Calculated properties

MoCrCaO6 [#8]
functional: BLYP
computed E_gap: 0.00 eV

ScNa2SbSe3S [#6]
functional: DD-r2SCANH
computed E_gap: 2.08 eV

ordered MgAl1.5Ga0.5S2Se2 [#1]
functional: hybrid DFT (HSE06)
computed E_gap: 3.85 eV

Co4HfAs2(1 0 0) slab [#136], slab thickness = 3.5 Å
functional: hybrid DFT (HSE06)
computed E_gap: 0.00 eV

Fr2AsOF5(1 0 0) slab [#107], slab thickness = 12.7 Å
functional: hybrid DFT (HSE06)
computed E_gap: 5.05 eV

Mo2Ta5(0001) slab [#166], slab thickness = 6.5 Å
functional: HISS
computed E_gap: 0.00 eV

Al8Rh2Fe(0 0 1) slab [#71], slab thickness = 10.7 Å
functional: DFT (PBEsol)
remark: not the ground state
computed E_gap: 0.00 eV

AlRhLi2 [#216]
functional: SCAN+rVV10
computed E_gap: 0.00 eV

CuIrSrO5 [#15]
functional: hybrid DFT (HSE06)
remark: doubtful
computed E_gap: 0.60 eV

CuAl5 [Pmmm]
functional: hybrid DFT (HSE06)
computed E_gap: 0.00 eV

Sn3HgSbAs [#11]
functional: DFT (r2SCAN)
computed E_gap: 0.00 eV

FeMnS3(1 1 0) slab [#11], slab thickness = 11.2 Å
functional: PBEsol+DMFT
computed E_gap: 0.00 eV